Computed values

We ran r2SCAN on HSE06 geometries on Zn replacing Y in cubic Y2O3 (Q = +1, S = 1, Y site, CN 6, avg. d(Y–O) = 2.28 Å, ~C2) (remark: a lower, rearranged state exists) and found that its N↑ − N↓ summed over all O atoms is 2.05 electrons, its N↑ − N↓ summed over all Y atoms is -0.06 electrons and its N↑ − N↓ summed over all Zn atoms is 0.00 electrons.

We ran PBEsol on HSE06 geometries on Tc replacing Sn in cassiterite (SnO2) (charge state +1, spin S = 1, roughly C2h local symmetry) and found that its N↑ − N↓ summed over all O atoms is 0.47 electrons, its N↑ − N↓ summed over all Sn atoms is 0.08 electrons and its N↑ − N↓ summed over all Tc atoms is 1.45 electrons.